Simulation summary

formula	symmetry	system	theory	remark	result
AlHCl2 adsorbed on the Co(0001) surface	-	-	detailed balance with unit sticking on rev-vdW-DF2	this method missed its lab check on binding energies; a bond is so stretched that an adsorbate may be little more than its pieces; some starts fell apart, so it may be short-lived	log10 of the thermal desorption rate constant k_des in s⁻¹ at 200 °C -2.2; log10 of the thermal desorption rate constant k_des in s⁻¹ at 300 °C 1.0; log10 of the thermal desorption rate constant k_des in s⁻¹ at 400 °C 3.2
N_O defect in a-In-Zn-O (In/Zn = 1/1)	-	Fermi level at the conduction-band minimum, relative to ½N2 and ½O2	HSE06 (relaxed in HSE06)	a learned potential made the glass; not checked against measurements, and a related check on crystals missed	standard deviation of the formation energy over sites, charge state +1 0.41 eV; standard deviation of the formation energy over sites, charge state 0 0.26 eV
elemental tantalum	Im-3m, No. 229	H interstitial at the (112) coherent twin boundary, after shear displacement parallel to the boundary plane, starting from the ideal structure	DFT-r2SCAN	not checked against measurements	E_seg at the most favorable fault site, negative for attraction to the fault 0.039 eV; E_seg at the most stable site near the fault, negative for binding 0.038 eV
an extra Au atom in hydrogenated amorphous silicon, with 10% H	-	charge -1, Fermi level at mid-gap, mean over cells' lowest sites	DD-PBE0 on r²SCAN geometries	not checked against measurements; a learned potential made the glass	E_sol vs. isolated Au atom -3.41 eV
gas-phase dissociative ionization e⁻ + GeH2Et2 → GeH2Et⁺ + C2H5 + 2 e⁻	-	-	ωB97M-V//ωB97X-D3(BJ)	not checked against measurements	thermochemical threshold at 0 K 10.29 eV
elementary step HCl* + O* → OH* + Cl* on NiSi2(111) with Si termination	-	-	optB88-vdW//rev-vdW-DF2	not checked against measurements	ΔE_rxn (species adsorbed separately) -2.12 eV
adsorbed Au cluster of size n = 5 on Ru(0001)	-	most stable cluster geometry obtained, surface reaction not included	RPBE	the same calculation in r2SCAN+rVV10 missed its lab check; a larger cell may hold a lower, longer shape	average adatom–adatom binding energy per atom of the cluster, isolated-adatom reference (positive = attractive) 0.00 eV; energy required to detach a single atom from the cluster onto the bare surface as an isolated adatom -0.02 eV; energy per metal atom referenced to the bulk phase of the metal -0.29 eV; E_b/n relative to isolated gas-phase atoms (positive = bound) 2.75 eV; ΔE of fission into supported clusters of size 3 and 2 -0.06 eV
excess oxygen atom in a-Ti42Si8N50	-	in one cell, at the most stable site, with nearby atoms Si 1.66, Ti 1.91, Ti 2.32 Å away	DFT-r2SCAN	a learned potential made the glass	atoms-in-molecules (AIM) net charge on the O atom -1.47 e; approximate partial volume of O 3.8 Å³; maximum host-atom displacement (Si atom) 0.30 Å
cyclo[C(CH2CH3)CH2CH2CH2CH] adsorbed on Ni(111)	-	-	detailed balance with unit sticking on r²SCAN+rVV10//rev-vdW-DF2	the same calculation in rev-vdW-DF2 missed its lab check on binding energies	log10 of the thermal desorption rate constant k_des in s⁻¹ at 200 °C 3.7; log10 of the thermal desorption rate constant k_des in s⁻¹ at 300 °C 6.2; log10 of the thermal desorption rate constant k_des in s⁻¹ at 400 °C 7.9
wurtzite-structure AlN containing 8.33 at.% magnesium and 4.17 at.% vanadium relative to total cations	-	unstressed, disorder represented by a single Al42Mg4V2N48 quasirandom cell	DFT (LDA)	the same calculation in r2SCAN+rVV10 missed its lab check	high-frequency dielectric constant perpendicular to the c axis 4.84; high-frequency dielectric constant parallel to the c axis 5.12
aqueous cleavage of the Si-O bond of Si(CH2Cl)(OH)2-OSiH3 (a cluster model of a low-k film or a silane's monolayer) by HF with H3O⁺	-	3 further explicit waters, etchant at 1 mol/L, its parts already together, a second alternative to the lowest path found, associative path	LC-ωPBE-D3(BJ)/SMD//B3LYP-D4	this method missed its lab check; the vibrations don't confirm a saddle	Δ‡G at 25 °C (greatest increase from the reactants or any preceding local minimum) 81.2 kJ mol⁻¹
amorphous InGaZnO4	-	O atom (bonded to 2 In and 2 Ga; 3.74 Å from the defect) at interstitial H (charge +1; as a hydroxyl; nearest metals Zn at 2.2 Å, Zn at 2.4 Å, Zn at 2.7 Å, In at 2.7 Å and In at 2.9 Å)	LAK on r²SCAN geometries	such values missed their lab check; a learned potential made the glass	¹⁷O quadrupole coupling constant (C_Q) -2.12 MHz
single C adatom on clean MgO(100)	-	-	r²SCAN+rVV10	-	nearest O neighbor distance at the minimum-energy binding site 1.41 Å; h_ad at the global-minimum site (zero at the clean surface's outermost atom) 1.28 Å; Bader charge in the most favourable adsorption site -0.30 e; Hirshfeld spin moment (absolute value) of the adsorbed atom at its global-minimum adsorption site 1.25 μ_B
amorphous In-Ga-Zn-O (In:Ga:Zn = 4:2:3)	-	In atom (bonded to 6 O; 3.84 Å from the defect) at interstitial H (charge +1; as a hydroxyl; nearest metals Zn at 2.4 Å, In at 2.4 Å, In at 2.7 Å, In at 2.8 Å and In at 3.0 Å)	HSE06 on r²SCAN geometries	such values missed their lab check, which had only other elements; a learned potential made the glass	¹¹⁵In C_Q -168 MHz
elementary step Al(CH3)3Cl* → Al(CH3)2Cl* + CH3* on NiAl(110) with mixed Al/Ni termination	-	-	harmonic transition-state theory on optB88-vdW//rev-vdW-DF2	the same calculation in rev-vdW-DF2 missed its lab check on barriers	log10 of the rate constant of the forward reaction in s⁻¹ at 200 °C 11.5; log10 of the rate constant of the forward reaction in s⁻¹ at 300 °C 11.9; log10 of the rate constant of the forward reaction in s⁻¹ at 400 °C 12.2; base-10 logarithm of the per-site reverse rate constant in s⁻¹ at 300 °C and unit coverages 8.7
tetragonal (P42/nmc) ZrO2 with Tm on 18.8% of the cation sites and compensating vacancies on 4.69% of the O sites	-	stress-free, one quasi-random Zr26Tm6O61 cell	DFT (LDA)	not checked against measurements; the tetragonal cell is distorted, and is tetragonal only on average; nearer to cubic than to tetragonal	mean high-frequency relative permittivity 5.32